Calculated properties

Q: What does RPBE//r²SCAN+rVV10 give for the reaction O(g) → O(surface) on initially bare Ag(111), after adsorbing 20.8 O per nm² (0.86 nm² cell) (remark: r2SCAN+rVV10 missed its lab check; a rebuilt layer, which a real surface needn't reach; the slab may be too thin)?
A: The mean energy of reaction for building up this coverage from zero is -2.86 eV.

Q: What does PBEsol on HSE06 geometries give for the Zr_Al–S_N pair in wurtzite AlN in P6_3mc (charge 0, spin 1, about C3v symmetry, nucleus: Al with 4 N at 1.89 to 1.92 Å, 4.38 Å from the atom with the most spin)?
A: The ²⁷Al quadrupolar coupling constant is 3.45 MHz and the Voronoi spin population of the atom is 0.013 electrons.

Task: estimate the DFT-PBEsol result for polar o-Hf0.5Zr0.5O2 co-doped on the cation sublattice with La (9.38%) and V (9.38%) (stress-free, Hf13Zr13La3V3O64 SQS supercell, one configuration) (remark: not checked against measurements; the polar phase is strongly distorted).
Answer: direction-averaged optical permittivity 5.51

Task: estimate the r²SCAN + one-dimensional multiphonon theory with HSE06 coupling result for C_i in baddeleyite (ZrO2) (spin-polarized, total moment 0 μB at charge state +2 and 1 μB at charge state +1) (remark: one charge is never the lowest (negative U); from an extrapolated curve; other routes probably dominate; depends on where the coupling is taken; such values missed their lab check badly, and real capture can be far faster).
Answer: σn (direct multiphonon, 300 K, q = +2) 2.8e-15 cm²

Task: estimate the rev-vdW-DF2 result for CH3O coadsorbed with acac on Ru(10-15) (acac preadsorbed at 1.8 nm⁻²) (1.69 nm² cell, acac: acetylacetonate) (remark: this method missed its lab check on clean surfaces; the clean surface's cell may differ in width).
Answer: change in adsorbate binding energy from the clean surface (positive = weakened, negative = strengthened) -0.25 eV

Task: estimate the rev-vdW-DF2 result for the SiH2CH3 adsorbate on the Ni/Si-terminated NiSi(111) slab with a pre-existing Si adlayer of 2.6 atoms nm⁻² (slab area 1.16 × 10⁻¹⁴ cm² per cell) (remark: this method missed its lab check on clean surfaces).
Answer: formation energy w.r.t. CH4(g) + SiH4(g) + H2(g) -0.48 eV and change in adsorbate binding energy from the clean surface (positive = weakened, negative = strengthened) 0.25 eV

Q: What does PBEsol (partly with r²SCAN force constants) + T-matrix and Boltzmann transport give for interstitial Ni in 3C-SiC in F-43m (charge +1, 1 unpaired electron, no free-carrier scattering, 1e20 defects/cm³) (remark: the same calculation in r2SCAN missed its lab check on dopants that give free carriers; the defect's scattering is probably a little low; leaves out scattering by the defect's spin or reorientation; may not be converged in the phonon mesh; sensitive to a small gap between the defect's levels)?
A: The lattice thermal conductivity κL at 300 K with the defect modeled as a massless force-constant perturbation is 255 W/m-K.

Q: What does HSE06-D3(BJ)//r²SCAN+rVV10 give for the reaction InMe3 → InMe2* + Me* (dissociative adsorption) on bare Cu2O(111) (simulation box cross-sectional area: 1.24 nm2) (remark: the reference surface relaxed to a lower form; the surface rearranged as it relaxed)?
A: The calculated energy gap of the unreacted thin slab including surface states is 2.02 eV, the E_HOMO − E_vac of the slab before the reaction step is -5.67 eV, the energy of the slab's lowest unoccupied state relative to the vacuum level before reaction is -3.65 eV, the calculated transition-state bandgap of the thin slab with surface states included is 2.08 eV and the calculated electronic gap of the thin slab model with its surface states after reaction and before any product desorbs is 1.95 eV.

Task: estimate the r²SCAN on r²SCAN+rVV10 geometries result for a Zr atom (in C6H18N3Zr; bonded to 3 N, and to 3 O of the surface) of the adsorbed product of the step O-H* + Zr(NMe2)4 → O-Zr(NMe2)3* + HNMe2 on hydroxylated h-La2O3(0001) with 10.0 OH nm⁻² (areal coverage of 0.83 per square nanometer) (remark: one of several forms of this termination; the surface is metastable, as it has a lower form; the product may have lower forms).
Answer: ground-state Bader charge of Zr 2.51 e

Task: estimate the DFT-PBEsol result for Zn and Sn co-doped wurtzite GaN (25% and 25% of cation sites, respectively) (stress-free, Ga24Zn12Sn12N48 SQS supercell, one configuration) (remark: not checked against measurements).
Answer: a 3.278 Å and lattice parameter c 5.327 Å

Q: What does r²SCAN on HSE06 geometries give for the Si_Hf–Sc_Hf pair in o-HfO2 in Pca2_1 (charge -2, spin 1/2, about C1 symmetry, nucleus: Si with 3 O at 1.68 to 1.70 Å, part of the defect and with the most spin) (remark: the electron may be partly the host's own)?
A: The Voronoi spin population of the atom is 0.602 electrons.

Q: What does DFT-r2SCAN give for (Mg, Zr) co-doped layered hexagonal AlN with 8.33% Mg and 8.33% Zr on the cation sites, layers held flat (wz (0001) in-plane lattice, ε∥ = -2%, 1 SQS, Al40Mg4Zr4N48) (remark: not checked against measurements)?
A: The relative energy (wurtzite film = 0) is 474.7 meV per formula unit.

Task: estimate the RPBE on r²SCAN+rVV10 geometries result for a shorted capacitor of polar (Pca21) HfO2 (001) between Ti-ended TiN(111) electrodes (8 cation planes thick, rock-salt TiN strained to fit the film, abrupt single-domain model, polarization counted from cubic fluorite, with 1/2 O removed and 1/2 N added for each outermost cation at its top interface, polarized toward the top interface) (remark: not checked against measurements; a band edge is near the Fermi level in r2SCAN+rVV10, so carriers may spill into the film).
Answer: electric field across the film thickness (negative when opposing the polarisation) -4.0 MV/cm

Q: What does DFT-r2SCAN give for an In atom (bonded to 5 O; 3.85 Å from the defect) at an O vacancy (charge +2; the missing O was bonded to 1 In and 2 Zn; nearest metals In at 2.2 Å, Zn at 2.3 Å, Zn at 2.5 Å, In at 3.2 Å and In at 3.7 Å) in amorphous indium zinc oxide with an atomic In:Zn ratio of 5:1 (remark: such values missed their lab check, which had only other elements; a learned potential made the glass)?
A: The ¹¹⁵In quadrupole coupling C_Q (eQV_zz/h) is 200 MHz and the asymmetry parameter of the nuclear quadrupole interaction is 0.15.

Q: What does DFT-PBEsol give for off-center H on the Si site in vanadium silicide VSi2 in P6_222 (remark: not checked against measurements)?
A: The relative formation energy of H (most stable site = 0) under extreme V-rich conditions, at which a native defect forms at no energy cost is 0.54 eV.

Task: estimate the binary-encounter-Bethe (BEB) theory on G0W0 levels//ωB97X-D3(BJ) result for gaseous LaCl2(NEtMe) (name: dichloro(ethylmethylamido)lanthanum) (remark: not checked against measurements).
Answer: 70 eV total electron ionisation (EI) cross-section 24.3 Å², 100 eV total electron ionisation (EI) cross-section 23.3 Å², 200 eV total electron ionisation (EI) cross-section 18.0 Å², 500 eV total electron ionisation (EI) cross-section 10.4 Å² and 1000 eV total electron ionisation (EI) cross-section 6.23 Å²

Q: What does r²SCAN+rVV10 give for BCl3 adsorbed on low-cristobalite SiO2(101) with a surface OCH3 density of 4.9 nm⁻² (0.61 intact molecules per nm²) (remark: not checked against measurements; distant slab atoms move, so it may depend on the cell's size; at best metastable, as a reacted form is lower in r2SCAN+rVV10)?
A: The binding energy to the surface (negative if bound) is -0.62 eV.

Task: estimate the DFT-r2SCAN result for ruthenium impurity diffusion along the Σ7 [-111](321) STGB of FCC rhodium (remark: this method missed its lab check).
Answer: Ea along [-111], with any defect formation energy included 2.06 eV and Ea along [1-45], with any defect formation energy included 2.23 eV

Q: What does r²SCAN+rVV10 give for the band of the antisymmetric Si-C stretch of CH3 bonded to Si (mixed with the rock of CH3 bonded to Si; 2 modes per cell) at the reacting site after the step SiMe3(NMe2) → SiMe3* + NMe2* on clean Cu(111) (computational cell 0.9 nm² in area) (remark: the product may have lower forms)?
A: The bond length averaged over the stretching bonds is 1.894 Å, the longitudinal Cartesian force constant between the bonded atoms is 12.5 eV/Å² and the proportion of the band due to the named motion is 73 %.

Q: What does rev-vdW-DF2 give for SiH3 adsorbed on Si-terminated MnP-type RhSi(011) (axes b < a < c) precovered with 15.2 Si per nm² (1.58 nm² cell)?
A: The net atoms-in-molecules (AIM) charge of the adsorbate is 0.09 e, the ΔWF on adsorption is -0.02 eV and the maximum harmonic vibrational wavenumber of the adsorbate is 2151 cm^-1.

Q: What does DFT-HSE06 give for Ni_Sn in rutile SnO2 (most stable configuration of each charge state) (remark: the supercell may bias an open shell's anisotropy; not checked against measurements)?
A: The ΔEf (q = -2, EF = E_VBM) at a hydrostatic volume change ΔV/V0 = -1.5% is 23 meV, the ΔEf (q = -2, EF = E_VBM) at a hydrostatic volume change ΔV/V0 = +1.5% is -31 meV, the change in defect formation energy at -2% biaxial strain in the (001) plane for charge state -2, with the Fermi level at the VBM is 68 meV, the change in defect formation energy at +2% biaxial strain in the (001) plane for charge state -2, with the Fermi level at the VBM is -96 meV, the ΔEf (q = -2, EF = E_VBM) at -1% strain under uniaxial stress along [100] is 13 meV and the ΔEf (q = -2, EF = E_VBM) at +1% strain under uniaxial stress along [100] is -6 meV.

Task: estimate the LAK on r²SCAN geometries result for an In atom (bonded to 5 O; 2.41 Å from the defect) at interstitial H (charge +1; as a hydroxyl; nearest metals In at 2.4 Å, Zn at 2.5 Å, In at 2.6 Å, In at 2.7 Å and In at 3.0 Å) in amorphous phase of In-Ga-Zn-O with 5:1:6 cation stoichiometry (remark: such values missed their lab check, which had only other elements; a learned potential made the glass).
Answer: ¹¹⁵In quadrupole coupling C_Q (eQV_zz/h) 48 MHz

Q: What does harmonic transition-state theory on rev-vdW-DF2 give for the reaction CC(O)CCHO* + O* → CC(O)CCO* + OH* on Ir(100) (remark: this method missed its lab check on barriers; a much lower path may exist)?
A: The log10 of the forward rate constant in s⁻¹ at 200 °C, per site at unit coverages is -0.2, the log10 of the forward rate constant in s⁻¹ at 300 °C, per site at unit coverages is 2.2, the log10 of the forward rate constant in s⁻¹ at 400 °C, per site at unit coverages is 4.0 and the lg(k_rev/s⁻¹) at 300 °C, site-normalised, unit coverages is 2.1.

Q: What does DFT-r2SCAN give for Zr_Ti in titanium silicide TiSi2 in Cmcm (remark: not checked against measurements)?
A: The dissolution energy of Zr with elemental bulk Zr and Ti as reference states is 0.04 eV.

Q: What does DFT-r2SCAN give for an O atom (bonded to 3 In and 1 Ga; 3.29 Å from the defect) at an O vacancy with one H 2.2 Å away (charge -1; as H on metal; the missing O was bonded to 4 In; the metals nearest to the vacant site are In at 1.8 Å, In at 2.0 Å, In at 2.4 Å, In at 2.6 Å and In at 3.7 Å) in amorphous phase of In-Ga-Zn-O with 3:1:1 cation stoichiometry (remark: such values missed their lab check; a learned potential made the glass; it may ionize in a larger cell; metals trap two of the electrons, and in HSE06 such forms are almost never as stable as charge +1; the sign means little, as η is near 1)?
A: The NQCC C_Q for ¹⁷O is 2.23 MHz and the asymmetry parameter of the nuclear quadrupole interaction is 0.98.

Task: estimate the rev-vdW-DF2 result for an adlayer of N(CH3)2 on Al/Cu-terminated θ-CuAl2(101) (1.41 nm² cell) (remark: the surface itself rearranges; may be far too high, as forms that rebuild the surface were set aside).
Answer: work function at a coverage of 6.4 per nm² 3.41 eV and average Bader charge per adsorbate at a coverage of 6.4 nm⁻² -0.77 e

Task: estimate the DFT-r2SCAN result for a Ga atom (bonded to 4 O; 3.54 Å from the defect) at an O vacancy holding one H (charge -1; as H on metal; the missing O was bonded to 2 In and 2 Zn; nearest metals Zn at 1.8 Å, Zn at 1.9 Å, In at 2.4 Å, In at 3.1 Å and Zn at 3.5 Å) in amorphous phase of In-Ga-Zn-O with 2:1:3 cation stoichiometry (remark: not checked against measurements; a learned potential made the glass; the structure isn't a minimum in HSE06; it may ionize in a larger cell; metals trap two of the electrons, and in HSE06 such forms are almost never as stable as charge +1; without the cell's charged background, about 0.2 eV higher per unit of positive charge; with the core hole its sign may differ).
Answer: initial-state Ga 1s core-level binding energy shift relative to the Ga average in the defect-free film 0.02 eV and ΔEB(Ga 1s, initial state) with respect to the same site in the defect-free cell -0.20 eV

Task: estimate the DFT-r2SCAN result for an O vacancy near the interface in HfO2/SiO2/Si(110) (0.4 Å into the amorphous SiO2 from interface 3, the second interface of SiO2 with HfO2, total charge 0, reaction: Si-Si + H2 → Si-H + H-Si) (remark: one path at one site in one model; the reactants have a lower arrangement; not checked against measurements).
Answer: forward barrier height 2.18 eV and ΔE_rxn -0.26 eV

Task: estimate the r²SCAN+rVV10 result for CoCp2 adsorbed on bare Mo(110) (coverage 0.89 per nm², intact) (remark: partly dissociated, with a bond stretched by over 18%).
Answer: largest-magnitude change in C-H bond length on adsorption (signed) 0.043 Å

Q: What does DFT-HSE06 give for B on C's site with added H near the interface of SiO2 on 4H-SiC(11-20) (2.2 Å into the 4H-SiC from interface 1) (remark: one site in one model; not checked against measurements)?
A: The binding energy Eb referenced to an isolated H atom, positive for a bound state, with the defect charge unchanged at -1 is 1.01 eV, the H binding energy Eb (free-atom reference, positive if bound, EF at 4H-SiC midgap) is 2.58 eV and the energy released on binding a free H atom with the Fermi level at the bottom of the 4H-SiC conduction band is 1.01 eV.

Q: What does DD-r²SCAN give for Pd_C in C in Fd-3m (most stable configuration of each charge state)?
A: The isotropic elastic dipole in charge state -1 with the Fermi level at the VBM (positive for lattice expansion) is 39.6 eV.

Task: estimate the DFT-HSE06 result for Ta_i in zinc-blende GaAs in F-43m (spin-polarized, total moment 3 μB at charge state +2 and 2 μB at charge state +1) (remark: from an extrapolated curve; such barriers missed their lab check, and real ones can be far lower).
Answer: height of the crossing point above the initial-state minimum in the configuration coordinate diagram, electron capture at q = +2 0.11 eV